| formula | symmetry | case | method | remark | result | lab value |
|---|---|---|---|---|---|---|
| Al2O4Zn spinel | Fd-3m, #227 | substitutional Zr impurity at the Zn site, 1 out of 8 | r2SCAN meta-GGA | doubtful: the moment doesn't fit the electron count, so bands are partly filled on this k-mesh | net spin magnetisation per cell 1.832 Bohr magnetons; largest single-site spin moment (m_max) 0.786 Bohr magnetons | - |
| CGeSi2 | Pmm2, #25 | substitutional B impurity at the Si site (site 6 of 6), 1 out of 24 | r2SCAN+rVV10 | - | substitution energy E_sub -0.80 eV | - |
| HfIrSn | - | (110)-oriented slab, ~9 Å thick, outermost Ir replaced by Ru | DFT-LDA | - | average DOS within approximately ±0.2 eV of the Fermi level 0.863 states/eV per atom | - |
| Y2Se2Te | Immm | Sb substituting for Te, 1 in 7 | r2SCAN meta-GGA | - | substitution energy E_sub 2.00 eV | - |
| Ba4Pd3 | I-43d | neutral Ba vacancy, 28-atom cell | HISS | - | average DOS within approximately ±0.4 eV of the Fermi level 0.417 states/eV per atom | - |
| CaNNiP | - | (100)-oriented slab, ca. 7 Å thick, in the ordered crystal's own setting, outermost Ca sites occupied by Pb | r2SCAN meta-GGA | - | average DOS within approximately ±0.2 eV of the Fermi level 0.413 states/eV per atom | - |
| PtS3Se7Sn4 | Cm, #8 | 2D slab, 1 layer thick | rVV10 | doubtful | me* 0.47 m_0 | - |
| rhombohedral Bi2Se3 | R-3m, #166 | substitutional Ta impurity at the Bi site, 1 out of 14 | r2SCAN+rVV10 | doubtful: the moment doesn't fit the electron count, so bands are partly filled on this k-mesh | theoretical maximum bandgap in the neighbourhood of the Fermi energy 0.958 eV; theoretical HOMO-LUMO energy gap ΔEHL 0.000 eV | undoped Bi2Se3 (tetradymite, R-3m): band gap 0.27 eV (298 K) |